Formula, Symmetry, Case, Theory, Remark, Result
F6FeY, C2/m, "nanosheet, 1 layer", DFT-r2SCAN, -, computed band gap 2.79 eV
(101) BaGe2Mn2 surface, I4/mmm, 7.7 Å film, DFT-PBEsol, -, average nearest-neighbor distance ⟨dNN⟩ 2.559 Å; geometric slab thickness excluding atomic radii 5.751 Å; smallest interatomic separation 2.320 Å
(11-20) MgPd4Sn2Y surface, R-3m, 4.6 Å film, DFT-r2SCAN, -, computed band gap 0.00 eV
CdSbTl3, P2_1/m, -, HISS, -, density of states N(E) averaged over approximately EF ± 0.4 eV 0.371 states/eV per atom
(010) AuGa2Pt surface, Pmc2_1, 12.7 Å film, SevenNet-0 (machine-learned potential), -, specific surface energy 0.96 J/m^2
BPSi2, I-42d, "tin replacing phosphorus, 1 in 16", r2SCAN+D3(BJ)-ATM, doubtful, energy of substitution 3.04 eV
IrNi, I41/amd, -, DFT-PBEsol, without LO-TO splitting, highest optical phonon frequency at Γ 256 cm⁻¹
RaSr2F6, I4/mmm, "neutral Ra vacancy, 36-atom cell", r2SCAN+D4, -, total magnetic moment per cell 2 Bohr magnetons; largest on-site spin moment 0.188 Bohr magnetons